Within r2SCAN, a Ru_Mo center in molybdenum disilicide (space group No. 139) is found to have a partial charge on ruthenium from Bader analysis of -0.69 e, a magnetic moment on the Ru atom of 0.0 μB, a relaxation volume ΔV_rel of -2.3 Å3, a minimum Ru-Si distance of 2.63 Å and a minimum Ru-Mo distance of 3.17 Å.
Within r2SCAN+rVV10, layered hexagonal (held flat) AlN with In on 16.7% of the cation sites (clamped to the wurtzite phase's (0001) plane at -2% biaxial strain, one quasi-random Al40In8N48 cell) is found to have a volume per cation of 20.58 Å3, a c/a of 1.582 and an average in-plane stress (positive = tensile, negative = compressive) of -39.8 GPa.
Within B2GP-PLYP-D3(BJ)//ωB97X-D3(BJ), the gas-phase dissociative electron attachment e⁻ + SiOBr2 → SiOBr⁻ + Br (remark: not checked against measurements) is found to have a thermochemical threshold at 0 K of 0.31 eV.
nitrogen vacancy near the Si3N4/Si(001) interface (3.7 Å from interface 1 on the amorphous Si3N4 side, bonded to 3 Si atoms, E_F at the valence-band top of Si, relative to molecular N2) was studied in HSE06 (remark: one site in one model; not checked against measurements), where its formation energy, charge state +1 equals 3.99 eV, its formation energy, charge state 0 equals 4.59 eV and its formation energy, charge state -1 equals 5.33 eV.
Within transition-state theory on HSE06-D3(BJ)//r2SCAN+rVV10, the reaction O-H* + Ru(PhEt)(Et-chd) → O-Ru(PhEt)(Et-chd·H)* (Ru(PhEt)(Et-chd) = (1-ethyl-1,4-cyclohexadiene)(ethylbenzene)ruthenium) at a full inhibitor layer of bis(dimethylamino)dimethylsilane (bound by SiMe2(NMe2)2 + H* → SiC4H12N* + C2H7N; 2.1 per nm²), less one molecule per cell, on amorphous SiO2 with 4.1 OH/nm² (1.45 nm² supercell, gas pressure 10 Pa) (remark: not checked against measurements; a spectator ligand has slipped on or left its metal; one patch of a glass that a learned potential made; the reference layer relaxed to a lower form; the slab has a lower form; with estimated vibrations) is found to have an Arrhenius activation energy at 250 °C, relative to the adsorbed state of 2.00 eV, a common logarithm of the forward reaction rate coefficient (per second, from the adsorbed state) at 250 °C of -6.3, a base-10 logarithm of the reverse rate coefficient in s⁻¹ at 250 °C of 6.6 and a base-10 logarithm of the per-site forward rate in s⁻¹ at 250 °C, assuming no reverse reaction of -11.4.
gaseous ZnHEt⁺ (doublet, cation of: ethylhydridozinc) was studied in ωB97X-D3(BJ), where its Zn Hirshfeld charge equals 0.66 e, its Hirshfeld charge q of the H atom bonded only to the central Zn equals -0.04 e, its net Hirshfeld charge on the Et ligand equals 0.38 e, its Hirshfeld spin on Zn equals 0.16, its Hirshfeld spin population on the terminal H atom bonded to the central Zn equals 0.11 and its Hirshfeld spin population summed over the atoms of the ethyl ligand equals 0.73.
Within PBEsol + Boltzmann transport with a constant mean free path, YRu2Si2 (space group I4/mmm) (r2SCAN structure) (remark: the same calculation in r2SCAN missed its lab check) is found to have an ordinary R_H at 295 K (H ∥ a, low-field limit, negative if electron-like) of 1.39 ×10⁻¹⁰ m³/C, a weak-field ordinary Hall constant at 295 K for a c-axis field (positive if hole-like) of 1.37 ×10⁻¹⁰ m³/C and a directional mean of the ordinary Hall coefficient for ω_cτ ≪ 1 at 295 K (R_H < 0 for electrons) of 1.39 ×10⁻¹⁰ m³/C.
Pca2_1 Hf0.5Zr0.5O2:(La,Si) with 6.25% La and 3.12% Si on the cation sublattice and 1.56% charge-compensating V_O on the O sublattice (fully relaxed Zr15Hf14La2SiO63 supercell, one special quasi-random structure) was studied in r2SCAN, where its average low-frequency dielectric constant at constant strain equals 25.0, its static dielectric constant along the long a axis at fixed strain equals 21.4, its clamped static relative permittivity along b equals 26.9 and its ε_33^S (static, polar axis c) equals 26.7.
Within r2SCAN-D4//ωB97X-D3(BJ), the reactant complex of the gas-phase abstraction Ir(EtCp)(cod) + H → Ir(cyclo[CH2CH2CHCHCH2CHCHCH])(EtCp) + H2 (doublet; cod: 1,5-cyclooctadiene) (remark: not checked against measurements) is found to have a relative enthalpy at 298 K (vs. separated reactants) of -1.1 kJ/mol.
polar orthorhombic (Pca21) HfO2 with Te on 3.12% of the cation sites (stress-free, one quasi-random Hf31TeO64 cell, uniform polarization reversal with the polar and spacer layers swapping roles) was studied in PBEsol (remark: not checked against measurements), where its ferroelectric switching barrier equals 86.6 meV per formula unit, its energy difference between the reversed and initial states at fixed dopant positions equals 0.0 meV per formula unit and its spontaneous polarization P_s (half the switched charge along c) equals 52.3 μC cm⁻².
Within ωB97M-V/SMD//B3LYP-D4, OH⁻ attack on the germanium model cluster GeH(GeH3)2-H in water with cleavage of the Ge–H bond (no further explicit waters, etchant at 1 mol/L, direct path with no adduct) (remark: this method missed its lab check; with so few waters the separated reactants lie too high, so the etchant seems too reactive) is found to have a G_rel of the reactant complex (RC) at 25 °C, with the infinitely separated reactants set to zero of 14.4 kJ/mol, a Gibbs free energy of the intermediate (bond cleaved, new group on the central atom) relative to the separated reactants at 25 °C of 71.3 kJ/mol, a G_rel of the 2nd TS (H transfer, 25 °C, reference: reactants at infinite separation) of 74.0 kJ/mol and a Gibbs free energy change from the separated reactants to the product complex at 25 °C of 12.6 kJ/mol.
Within rev-vdW-DF2 on r2SCAN+rVV10 geometries, one NO molecule in Si27C18O45H54 model of organosilicate glass (SiCOH) with a methyl-to-silicon ratio of 2:3 (at the bottleneck of one simulation cell, centered 1.87 Å from the nearest atom of the unperturbed glass, shortest guest–host contact O···H 2.32 Å) (remark: not checked against measurements; the glass is a bond-switching model; the search can miss sites where the gas takes an electron or reacts) is found to have a permeation activation energy E_P (maximum along the most favorable pathway through the glass, measured from the free gas) of 0.42 eV and a diffusion barrier (highest point on the lowest-barrier path through the glass, relative to the lowest-energy site) of 0.63 eV.
Within TASK on r2SCAN geometries, the coherent (111) twin boundary in zinc telluride (space group No. 216) (rotational twin, 3% compressive strain normal to the plane, including the work against the corresponding constant stress, periodic images 34 Å apart) (remark: not checked against measurements; a shift away from the gap comes only from the repetition) is found to have a calculated narrowing of the energy gap E_g of 0.038 eV, a VBM shift relative to the perfect crystal of -0.007 eV and a conduction-band-edge shift with respect to the defect-free crystal, ΔE_CBM of -0.046 eV.
Within HSE06, a V_Si center in zircon (ZrSiO4) (charge -1, spin 1/2, about C1 symmetry, nucleus: Zr with 8 O at 2.10 to 2.28 Å, 3.1 Å from the atom with the most spin) (remark: the state is in doubt; the isotropic part is numerically unsure by about 3 MHz; the isotropic part lacks core polarization) is found to have a ⁹¹Zr Fermi contact term A_iso of 3.31 MHz.
Within LDA, a MoSe2/WSe2/WSe2 trilayer with AbA BaB AbA stacking (bottom to top) (stacking written from the bottom layer up, anion sites capitalized, lattice mismatch fully accommodated by strain) (remark: not checked against measurements; the LDA lacks long-range dispersion) is found to have an interlayer binding energy per interface of 13.49 meV/Å^2.
Within rev-vdW-DF2//r2SCAN+rVV10, AlMe3 adsorbed on bare Ge(100), with buckled dimers (p(2×2)) (coverage 0.78 per nm², reacted: split into AlC2H6 (on Ge) and CH3 (on Ge), 1 Al-C bond opened) (remark: the same calculation in r2SCAN+rVV10 missed its lab check; counts from the monomer, though the vapour can be largely dimers; other products may be lower) is found to have a reactive chemisorption energy, gas-phase reference (negative = exothermic) of -1.55 eV.